Computed values

titanium borate in C2/c, double counting: following, bands: r2scan, kelvin: 600 | r²SCAN+DMFT at 600 K, paramagnetic | paramagnetic DFT+DMFT gap: 1.7 eV | largest dynamically screened local magnetic moment along a single axis in the paramagnetic phase (DMFT): 0.98 Bohr magnetons | largest single-axis instantaneous local moment from dynamical mean-field theory: 1.29 Bohr magnetons